Calculated properties

Q: What does r2SCAN meta-GGA give for a (100) slab of tetragonal Fe2Co2Ni (I4mm) (7.4 Å thick film)?
A: The workfunction is 4.3 eV.

Task: estimate the vdW-DF3-opt2 result for monoclinic Pb4SnSTe4 (Cm) (remark: doubtful: it includes the strain energy of another functional's geometry).
Answer: ΔE_f -0.4 eV atom⁻¹

Task: estimate the GGA-PBEsol result for a (101) slab of tetragonal Ta3WMo2 (P4/mmm) (12.1 Å thick film).
Answer: surface energy 3.5 J/m²

Task: estimate the r2SCAN meta-GGA result for lithium at the copper position (Li_Cu) (site 3 of 3) in monoclinic Sr2LaCu9 (C2/m) (sublattice concentration 1/27).
Answer: DOS near E_F (about ±0.4 eV) 0.505 states/eV per atom

Q: What does GGA-PBEsol give for selenium at the sulfur position (Se_S) in tetragonal ordered HgS0.5Te0.5 (I-42d) (sublattice concentration 1/8)?
A: The substitution energy E_sub is 0.0 eV.

Q: What does DFT-LDA give for orthorhombic In2BiSe2S2 (Imma) (remark: doubtful: it includes the strain energy of another functional's geometry)?
A: The alloy formation enthalpy from the Imma parent compounds In2BiS4 and In2BiSe4 is 7.487 meV/atom.

Q: What does PBEsol+DMFT give for a (010) slab of orthorhombic chromium disilicide (CrSi2) (Fddd) (9.5 Å thick film)?
A: The highest long-lived on-site d-electron moment in the paramagnetic (PM) phase is 1.336 μ_B and the largest instantaneous d-electron local moment is 2.270 μ_B.

Task: estimate the DFT-LDA result for selenium at the ruthenium position (Se_Ru) in tetragonal Ca2Ru2O7 (I41/amd) (sublattice concentration 1/8) (remark: doubtful: it includes the strain energy of another functional's geometry).
Answer: substitution energy E_sub 1.3 eV

Task: estimate the SOGGA result for gallium at the tin position (Ga_Sn) (site 1 of 2) in orthorhombic AuAg12Sn3 (Amm2) (sublattice concentration 1/6).
Answer: DOS near E_F (about ±0.4 eV) 0.298 states/eV per atom

Q: What does GGA-PBEsol give for iron at the iridium position (Fe_Ir) in L10 VIr (sublattice concentration 1/16)?
A: The DOS near E_F (about ±0.4 eV) is 1.096 states/eV per atom.

Task: estimate the r2SCAN meta-GGA result for a neutral titanium vacancy (V_Ti) in orthorhombic TiWSi (Pnma) (cell size N_atoms = 24).
Answer: DOS near E_F (about ±0.4 eV) 0.377 states/eV per atom

Task: estimate the r2SCAN+SOC result for the (11-20) surface of Ga3AlN2P2 (R3m) (8.8 Å film).
Answer: ionization energy 5.3 eV